According to HSE06@PBE, the Ga₂Al₂PN₃ (110) surface in Fmm2 (4.8 Å film) has a theoretical Eg (direct) of 1.916 eV.

According to HSE06@PBE, the (100) surface of HfGeO₄ (hafnium germanate) in I4̄m2 (3.8 Å film) has a theoretical Eg (direct) of 5.107 eV.

According to r²SCAN, the (11-20) surface of Al4P2AsSb in R3m (10.1 Å film) has a theoretical Eg (direct) of 1.123 eV.

At the GGA-PBE level, the (11-20) surface of TiSiC2 in P63mc (7.9 Å film) shows a theoretical Eg (direct) of 0.984 eV.